formula & symmetry & case & theory & remark & result \\
\hline
Au4Ca3 & R-3, #148 & gold-site gallium (site 1 of 3), 1 in 16 & r2SCAN+SOC & doubtful: it includes the strain energy of another functional's geometry & ΔE_sub 0.93 eV \\
S8Sn2TiZr & P2/m, #10 & sulfur-site phosphorus (next to 2 Sn and 1 Ti), 1 in 16 & r2SCAN+D3(BJ) & - & average DOS within approximately ±0.4 eV of the Fermi level 0.203 states/eV per atom \\
CuNi & - & slab cut parallel to the (001) plane, about 12 Å thick & HSE06 & - & theoretical E_gap 0.00 eV \\
Ca3Ge8MgO20 & Pm, #6 & - & r²SCAN & - & mass per unit volume 5.063 g/cm³; average nearest-neighbor distance ⟨dNN⟩ 1.900 angstrom; lattice parameter a 7.315 angstrom; cell length b 5.710 angstrom; cell length c 8.210 angstrom; conventional unit-cell parameter β 90.03 ° \\
MoTaW2(110) surface & Fm-3m, #225 & 9.0 Å film & r²SCAN & - & surface energy 3.23 J m-2 \\
AuBa8In2 & C2/m, #12 & - & HSE12s & - & theoretical E_gap 0.00 eV \\
PtTe5(100) surface & P2/m, #10 & 10.2 Å film & PBEsol & - & average DOS within approximately ±0.2 eV of the Fermi level 0.616 states/eV per atom \\
Ge6Si5C3 & Cm & neutral Ge vacancy (site 6 of 6), 28-atom cell & LDA & - & average DOS within approximately ±0.4 eV of the Fermi level 0.113 states/eV per atom \\